W4RuRhAg2 [Pmma] (2 + 2 superlattice) was studied in r2SCAN, where its average distance between Rh and its 12 nearest neighbours equals 2.798 angstrom.